{"formula": "AuCdAlS3", "sg": "Cm", "xc": "TASK", "electron effective mass [electron masses]": 0.26}
{"formula": "LiS8", "sg": "P-1", "case": "at 3 GPa", "xc": "rVV10", "lattice constant a [Å]": 5.052, "lattice constant b [Å]": 6.304, "lattice constant c [Å]": 6.189, "density [g/cm³]": 2.480, "mean distance to the nearest neighbour [Å]": 1.980, "shortest distance from S to its first shell of neighbours [Å]": 1.914}